Computed values

W on Sn's site in rutile SnO2 (P42/mnm) (charge +2) was studied in r2SCAN meta-GGA, where its distance between W and its 4 nearest O neighbours equals 1.93 Å, its force constant k of the W–O stretch (4 nearest O atoms) equals 9.4 eV/Å², its W–O distance (5th to 6th nearest O atoms) equals 1.95 Å and its k$_{stretch}$(W–O) for the 5th–6th nearest O equals 7.1 eV/Å².